| formula | space group | system | method | result |
|---|---|---|---|---|
| (411) Au₈Ir surface | No. 139 | - | DFT (r2SCAN) | surface energy 1.05 J/m^2 |
| ScNi₂SbO₆ | No. 146 | - | DFT (r2SCAN) | atomic volume 10.8 Å³ per atom |
| GdScSi | I4/mmm | - | DFT (r2SCAN) | shear modulus 52.4 GPa; modulus of elasticity in tension 128 GPa |
| Be₂PN₃ | No. 36 | - | derived from diffusion Monte Carlo on cohesion (with LDA's fixed nodes) and from the RPA on formation and cohesion (on r2SCAN's orbitals) | RPA underbinding in the cohesive energy 0.14 eV atom⁻¹ |
| CrVGeC | No. 164 | - | DFT (r2SCAN) | shear modulus 102 GPa; modulus of elasticity in tension 255 GPa |
| InPdTi₆ | No. 200 | - | the RPA on formation and cohesion (on r2SCAN's orbitals) | cohesive energy in the random-phase approximation 4.41 eV atom⁻¹ |
| RbFeTi3O8 | Cm | - | r2SCAN+U | net spin moment 0.00 μB/atom |
| PdDySb | No. 186 | - | DFT (r2SCAN) | atomic volume 22.4 Å³ per atom |
| (102) In₂GeS surface | No. 122 | - | r2SCAN+rVV10 | surface energy 0.67 J/m^2 |
| Ba3Mn2RuO9 | R3m | - | r2SCAN+U | net spin moment 0.00 μB/atom |
| Ag₂F₅ | No. 2 | - | DFT (r2SCAN) | reaction energy for F₂ evolution 1.60 eV per molecule; first-stage gravimetric F₂ release capacity 6.1 % |
| half-Heusler LiMgP | F-43m | (100) surface | DFT (r2SCAN) | valence band maximum below the vacuum level 4.19 eV |